Calculated properties

rev-vdW-DF2 run on amorphous SiO2 with 4.1 OH per nm², band of the O-H stretch of hydrogen-bonded OH bonded to Si (one mode per cell) at the reacting site before the step O-H* + O-Ru(EtCp)* → (O)2Ru* + EtCpH (earlier: Ru(EtCp)(dmpd) binds at O-H and loses dmpd as Hdmpd; dmpd = 2,4-dimethylpentadienyl), 1.5 nm² cell (remark: such values missed their lab check in r2SCAN+rVV10; one small patch, and a learned potential made the glass) finished: harmonic vibrational frequency = 2647 cm^-1